When an O atom (bonded to 1 In, 1 Ga and 1 Zn; 3.85 Å from the defect) at an O vacancy holding one H (charge -1; as H on metal; the missing O was bonded to 1 In and 2 Ga; nearest metals Ga at 1.7 Å, Ga at 1.8 Å, In at 2.5 Å, Ga at 3.4 Å and Zn at 3.4 Å) in a-InGaZnO4 obtained at a quenching rate of 270 K ps⁻¹ is calculated with HSE06 on r2SCAN geometries (remark: such values missed their lab check; a learned potential made the glass; metals trap two of the electrons, and in HSE06 such forms are almost never as stable as charge +1; includes a lasting rearrangement of the glass), the ¹⁷O QCC (C_Q) is 5.47 MHz.
We ran HSE06 + transition-state theory with a kT/h prefactor on a regular Al-O bond near the interface of amorphous HfO2 on amorphous Al2O3 (0.3 Å into the amorphous Al2O3 from interface 2, total charge 0, reaction: Al-O + H2O → Al-OH + H-O) (remark: one path at one site in one model; not checked against measurements) and found that its order of magnitude, log10(k/s⁻¹), of the forward rate with zero-point vibrational energy correction at 125 °C is 4.4 and its order of magnitude, log10(k/s⁻¹), of the forward rate with zero-point vibrational energy correction at 400 °C is 8.1.
We ran r2SCAN meta-GGA on a near-interface Si dangling bond with one Si–Si and two Si–O back bonds in a stack of SiO2 on Si0.75Ge0.25(110) coherently strained to Si (1.4 Å into the amorphous SiO2 from interface 1, total charge 0, reaction: Si• + NH3 → Si-NH2 + H) (remark: one path at one site in one model; the released atom ends up bonded, not free; an end point may not be fully relaxed; more than one step, with one saddle converged; not checked against measurements) and found that its forward barrier height is 0.20 eV.
When gaseous TiCl3I (name: trichloroiodotitanium) is calculated with ωB97M-V//ωB97X-D3(BJ), the I 5p character of the vertically ionized orbital is 85 %, the Cl 3p character of the vertically ionized orbital is 10 %, the Ti 3d character of the vertically ionized orbital is 5 % and the RMS radius of the vertically ionized orbital is 1.8 Å.
When the recoil ejection of O from the surface of bare α-Al2O3(1-102) (kick along the outward normal to the O atom, which has 3 O-Al bonds to the surface and is outermost, 1.22 nm² cell at 0 K) is calculated with r2SCAN molecular dynamics (remark: not checked against measurements), the E_th for recoil ejection is 11.5 eV and the E_th(recoil)/E_removal(frozen atoms) is 1.20.
When the etch step F2(g) → F (on a further Si) + F (on its neighbour Ge and a further Si), with the surface's Ge-Si parted (the first reaction of F2 near the Si-Ge dimer bond of (*Ge)2(*GeF)SiF; Ge in place of three of the site's Si neighbours) on Si(100)-(2×1), with one F on each dimer atom (1.18 nm² cell) is calculated with RPBE//r2SCAN+rVV10 (remark: r2SCAN+rVV10 missed its lab check on barriers; another bond may react more easily), the E(TS) − E(adsorbed state) is 0.09 eV, the transition-state energy vs. reactants at infinite separation is 0.35 eV, the reverse barrier is 5.27 eV and the overall activation barrier (maximum energy increase from any state to a subsequent one) is 0.35 eV.
When the reaction Cr* + BCl3(g) → [1 B in Cr's place]* + CrCl3(g) at a top Cr atom (originally bonded to 5 O) on bare Cr2O3(01-12) (1.32 nm² cell) is calculated with r2SCAN+rVV10 (remark: not checked against measurements), the energy change of the conversion reaction is 1.35 eV.
We ran optB88-vdW//rev-vdW-DF2 on the reaction CH3NCH2* → CH3NCH* + H* on Mo(321) (remark: not checked against measurements) and found that its ΔE_r (each adsorbed species calculated separately) is -0.45 eV.